| formula | symmetry | method | bulk modulus [GPa] |
|---|---|---|---|
| CsAgPtTe2 | P2/m, No. 10 | r²SCAN | 25 |
| Y2ThGeSe3 | Cc, No. 9 | r2SCAN+rVV10 | 75 |